Computed values

Formula	Space group	Case	Theory	Remark	Result
TiZrGe	I4/mmm	-	DFT-r2SCAN	-	cell volume per atom 18.1 A^3/atom
BaSrBeAs2	Cmc21	-	PET-OMAD-S (machine-learned potential)	without LO-TO splitting	highest optical phonon frequency at Γ 508 cm-1
HfZrRu2Bi2	P-4m2	on the lattice of HfZrRu2Sb2	DFT-r2SCAN	-	lowest zone-center optical phonon frequency (negative if imaginary) 77.63 cm-1
AgTaF6	P42/mcm	-	DFT-HSE06	-	theoretical band gap 5.44 eV
AlPS4	I-4	biaxial ε_∥ = -1%, (001) plane	M11	-	theoretical band gap 8.30 eV
AgIr2Sc3	P4/mmm	-	DFT-HSE06	-	bulk modulus K 128 GPa
Hg3CdSTe3	Amm2	biaxial ε_∥ = +1.6%, (001) plane	AM05	without LO-TO splitting	highest optical phonon frequency at Γ 223 cm-1
Sc2LuLi3Te6	P-31m	-	DFT-r2SCAN	-	ε_∞ (isotropic average) 8.918; directionally averaged long-wavelength refractive index 2.986
AuPd	P-3m1	-	DFT-HSE06	-	cell volume per atom 16.3 A^3/atom
Pt2Si	Immm	at the lattice parameters of Cu2Si	DFT-PBEsol	doubtful	average Fermi velocity 5.522 10⁵ m/s
BaGeAs2O8	C2/m	biaxial ε_∥ = -0.5%, (001) plane	DFT-HSE06	-	lattice parameter along the a axis 8.142 angstrom; lattice constant b 5.290 angstrom; cell length c 7.862 angstrom; ρ 4.798 g/cm³; strain perpendicular to the (001) plane 0.265 %
GaInNAs	Pm	-	SevenNet-l3i5 (machine-learned potential)	-	bulk modulus K 70 GPa